First-principles data

DFT-PBEsol predicts that a neutral Cl monovacancy (site 2 of 2) in K$_{2}$TlCl$_{3}$ (Immm) (30-atom supercell) has a net μ$_{spin}$ per cell of 1 μ_B and a largest atomic spin magnetic moment of 0.130 μ_B.

DFT-PBEsol predicts that Sr substituting for La in NaLaS$_{2}$O$_{8}$ (P-1) (site fraction 1/4) has a net μ$_{spin}$ per cell of 1 μ_B and a largest atomic spin magnetic moment of 0.061 μ_B.

DFT-r2SCAN gives Sb substituting for Si in CaSiN2 (I-42d) (1 in 16) a net μ$_{spin}$ per cell of 1 μ_B and a largest atomic spin magnetic moment of 0.125 μ_B.

MS1 gives In substituting for Pb in RbPb2Br5 (Fmmm) (1 in 8) a net μ$_{spin}$ per cell of 1.001 μ_B and a largest atomic spin magnetic moment of 0.390 μ_B.